[r2SCAN meta-GGA] MgTiRhZn (No. 216): electronic density of states at the Fermi level N(E_F) = 0.71 per eV per atom
[r2SCAN meta-GGA] GdCuIn (No. 189), 155Gd nuclear gamma resonance (NGR) spectrum: Gd Mössbauer isomer shift with respect to a source in SmPd3 = 0.40 mm/s, Gd quadrupole coupling constant = 1.65 mm/s, EFG tensor eigenvalue V_zz for Gd = 3.74 ×10²¹ V/m², EFG asymmetry (Gd) = 0.41
[HSE06 hybrid DFT] Ba10Bi4O3 (No. 139): calculated E_g (with SOC) = 0.00 eV
[r2SCAN meta-GGA] Sr3Al2SbO9 (No. 164): electronic density of states at the Fermi level N(E_F) = 0.23 per eV per atom
[r2SCAN meta-GGA] Ba2Pt8P (No. 38): electronic density of states at the Fermi level N(E_F) = 0.38 per eV per atom
[r2SCAN meta-GGA] Y3Ir8Zn (No. 160): mean net atomic charge of Y from Bader analysis = 1.77 e, mean net atomic charge of Ir from Bader analysis = -0.73 e, mean net atomic charge of Zn from Bader analysis = 0.56 e
[r2SCAN meta-GGA] lanthanum tantalate (No. 15): absolute value of the nuclear quadrupole coupling constant of tantalum = 1964 MHz, position of the highest-frequency peak in the tantalum NQR spectrum = 421 MHz
[HSE06 hybrid DFT] NiPa4O10 (No. 2): highest Ni on-site moment magnitude within atom-centered spheres = 1.02 Bohr magnetons, highest Pa on-site moment magnitude within atom-centered spheres = 0.51 Bohr magnetons
[r2SCAN meta-GGA] Ir2InB (No. 44), 193Ir nuclear gamma resonance (NGR) spectrum: average isomer shift relative to Ir metal = -0.68 mm/s
[r2SCAN meta-GGA] Sr2NiPd3Ga4 (No. 115): lightness (L*) = 85, a* = 1, colour coordinate b* = 5, CIELAB chroma C* = 5
[r2SCAN meta-GGA] NbV2Rh (No. 131): hyperbolic bandwidth = 0.00 eV, average imaginary part of the interband relative permittivity (800–2500 nm) = 72
[r2SCAN meta-GGA] NiAu2 (No. 139): volume-specific absorption cross-section σ_abs/V of a small sphere in H₂O (400–700 nm) = 19 μm²/μm³, volume-specific absorption cross-section σ_abs/V of a small sphere in H₂O (700–1350 nm) = 3.7 μm²/μm³
[r2SCAN meta-GGA] ErPtGe (No. 62): occupation n_4p per Ge atom = 3.0, germanium 4p band centre (filled states only, Fermi level at zero) = -3.45 eV
[r2SCAN meta-GGA] Er2NiSn6 (No. 65): Re ε_r at 633 nm wavelength = -4.7, imaginary permittivity ε″ at 633 nm = 24
[r2SCAN meta-GGA] La2PdCu3P4 (No. 115): reflectance at a wavelength of 450 nm = 50 %, reflectance at a wavelength of 550 nm = 49 %, reflectance at a wavelength of 633 nm = 47 %, reflectance at a wavelength of 650 nm = 47 %
[r2SCAN meta-GGA] TaV2Co5 (I4/mmm): absolute value of the nuclear quadrupole coupling constant of vanadium = 1.36 MHz, position of the highest-frequency peak in the vanadium NQR spectrum = 0.291 MHz
[r2SCAN meta-GGA] Ti8Al4CN3 (No. 164): G = 128 GPa, Young's modulus E = 304 GPa, transverse contraction ratio = 0.19, density ρ = 4.27 g/cc, incompressibility K = 162 GPa, elastic anisotropy (universal index) = 0.03
[r2SCAN meta-GGA] Ta2NbGa (No. 123): G = 82.5 GPa, Young's modulus E = 216 GPa, transverse contraction ratio = 0.31, density ρ = 12.7 g/cc, incompressibility K = 187 GPa, elastic anisotropy (universal index) = 0.17
[r2SCAN meta-GGA] Y3Ni8Ag (No. 160): occupation n_4d per Y atom = 2.4, yttrium 4d band centre (filled states only, Fermi level at zero) = -2.56 eV, occupation n_3d per Ni atom = 8.9, nickel 3d band centre (filled states only, Fermi level at zero) = -1.77 eV, occupation n_4d per Ag atom = 9.8, silver 4d band centre (filled states only, Fermi level at zero) = -5.08 eV
[r2SCAN meta-GGA] AgNpTiS4 (No. 74): J_s = 0.30 T, electron spin polarisation at ε_F = 99 %
[r2SCAN meta-GGA] HfPt9In2 (No. 123): electronic density of states at the Fermi level N(E_F) = 0.58 per eV per atom
[r2SCAN meta-GGA] copper(II) hexafluorozirconate (No. 2): elastic modulus c24 = -9.5 GPa, elastic modulus c25 = 0.9 GPa, elastic modulus c26 = -5.1 GPa, elastic modulus c34 = 10.7 GPa, elastic modulus c35 = -2.5 GPa, elastic modulus c36 = -4.2 GPa
[r²SCAN+rVV10] Cs2LiCuCl6 (No. 139): atomic volume = 26.1 Å³/atom
[r2SCAN meta-GGA] BaRhPt2Ga4 (No. 166): Re ε_r at 633 nm wavelength = -2.6, imaginary permittivity ε″ at 633 nm = 15
[r²SCAN+rVV10] CsTl2Sb2Cl9 (P-3m1): splitting of the top two valence bands = 2.10 eV
[r²SCAN+rVV10] C12H14Cl4N4O2Pt (No. 2): calculated band gap = 1.75 eV
[r2SCAN meta-GGA] Li3TlIn2O6 (No. 12): m_e* (DOS) = 0.36 m0, effective conduction band density of states (300 K) = 5.4e+18 per cm³, energy offset of the second conduction band from the first = 3.75 eV, valence-band hole effective mass = 2.4 m0, valence-band density-of-states effective mass = 9.1 m0, N_v at 300 K = 6.9e+20 per cm³
[r2SCAN meta-GGA] Ti4TaPt5 (No. 123): plasma frequency ω_p = 5.18 eV, root-mean-square Fermi velocity = 5.31 ×10⁵ m/s, ρλ = 10.3 ×10⁻¹⁶ Ω m², lowest plasma frequency ω_p = 4.91 eV, max. plasma freq. = 5.31 eV, best-axis ρλ = 9.61 ×10⁻¹⁶ Ω m²
[r2SCAN meta-GGA] Ca2PtGa2 (No. 12): reflectance at a wavelength of 450 nm = 45 %, reflectance at a wavelength of 550 nm = 54 %, reflectance at a wavelength of 633 nm = 54 %, reflectance at a wavelength of 650 nm = 54 %
[r2SCAN meta-GGA] CaMnFeP2 (No. 119): Re ε_r at 633 nm wavelength = 7.7, imaginary permittivity ε″ at 633 nm = 18
[r²SCAN+rVV10] PdSiTe4 (No. 12): interband contribution to ε_2 at 3 eV = 9.9, interband contribution to ε_2 at 5 eV = 8.3
[r2SCAN meta-GGA] CaScIrO6 (No. 163): elastic modulus c11 = 216 GPa, elastic modulus c12 = 109 GPa, elastic modulus c13 = 68.0 GPa, elastic modulus c33 = 98.1 GPa, elastic modulus c44 = 50.4 GPa, elastic modulus c15 = 12.8 GPa